Computed values

When TaPt5 (space group Cmmm) (at 8 GPa) is calculated with GGA-PBEsol, the lowest optical phonon at the zone centre (negative if imaginary) is 103.7 cm⁻¹.

We ran r2SCAN+SOC on Ti2TaSn (space group Cmcm) and found that its volume is 18 Å³/atom.

We ran GGA-PBEsol on Cs2Rb3AgO2Te (space group Pmm2) (remark: doubtful) and found that its static dielectric constant is 9.

We ran DFT-LDA on LaLuScAg3 (space group I4/mmm) (remark: doubtful: it includes the strain energy of another functional's geometry) and found that its formation energy is -0.3 eV/atom.

When MgCu2GeSe4 (space group I-42m) (+1.5% uniaxial strain along [001]) is calculated with HSE, the computed band gap is 1.3 eV.

When BaMg3S4 (space group P63/mmc) is calculated with BEEF-vdW, the electron effective mass is 1.08 m_e.

We ran DFT-LDA on HfRu4VN6 (space group P3m1) and found that its density of states within about 0.4 eV of the Fermi level is 0.533 states/eV per atom.

We ran r²SCAN on TiRu2PtAl2 (space group Cmmm) (remark: without LO-TO splitting) and found that its highest zone-center phonon is 349 cm-1.